HSE06 run on monoclinic HfO₂(001)/amorphous SiO₂ stack, Hf atom (bonded to 5 O at 2.07 to 2.31 Å and 1 Hf at 3.16 Å; 1.8 Å from the defect's centre; 1.6 Å into the monoclinic HfO2 from the interface) at an O vacancy (charge -1; spin moment 1 μB; 0.8 Å into the monoclinic HfO2 from the interface) in a stack (remark: one small model of the interface) finished: Hf IAO charge (ground state) = 1.02 e